Simulation summary

Crystal  Symmetry  System  Functional  Remark  Result
N vacancy in the near-interface region of Si3N4 on polar-face Al0.25Ga0.75N  -  3.4 Å into the amorphous Si3N4 from interface 1, the metal face, (0001), of Al0.25Ga0.75N against Si3N4, at a site bonded to 3 Si  hybrid DFT (HSE06)  one site in one model  net spin moment (charge state 0) 1 μB; shortest distance across the vacancy, Si-Si (charge state 0) 2.38 Å; largest Hirshfeld spin of one atom, on Si (charge state 0) 0.48 μB
gas-phase reaction Al(N(CH3)2)F2 → Al(CH3N)F2 + CH3  -  -  a collision-limit estimate on ωB97M(2)//PBE0-D3(BJ) with Lindemann falloff  not checked against measurements  log10 of an upper bound on the rate constant in s⁻¹ (300 °C, in 100 Pa of N2) -15.0
AlN  P63mc  ordered alloy with Sc on 1 of 8 Al sites, wurtzite structure, neutral Al7ScN8 cell of symmetry P3m1, in tension along [0001], other stresses relaxed  DFT (r2SCAN)  on a k-mesh that may miss the band edges  calculated band gap (from the highest filled to the lowest empty level, so zero if the guest adds carriers, at 0% tensile strain) 4.70 eV; calculated band gap (from the highest filled to the lowest empty level, so zero if the guest adds carriers, at 1% tensile strain) 4.68 eV; calculated band gap (from the highest filled to the lowest empty level, so zero if the guest adds carriers, at 2.5% tensile strain) 4.55 eV; calculated band gap (from the highest filled to the lowest empty level, so zero if the guest adds carriers, at 5% tensile strain) 4.31 eV; calculated band gap (from the highest filled to the lowest empty level, so zero if the guest adds carriers, at 7.5% tensile strain) 4.05 eV; calculated band gap (from the highest filled to the lowest empty level, so zero if the guest adds carriers, at 10% tensile strain) 3.77 eV
reaction cyclo[CH(SiI3)CHCHCHCH]* → cyclo[CH(SiI2)CHCHCHCH]* + I* on Si-terminated hexagonal MoSi2(10-11)  -  -  harmonic transition-state theory on r2SCAN+rVV10//rev-vdW-DF2  the same calculation in rev-vdW-DF2 missed its lab check on barriers  log10 of the forward rate constant in s⁻¹ (200 °C) 5.9; log10 of the forward rate constant in s⁻¹ (300 °C) 7.1; log10 of the forward rate constant in s⁻¹ (400 °C) 7.9; log10 of the reaction probability per collision from the gas (300 °C) 0.0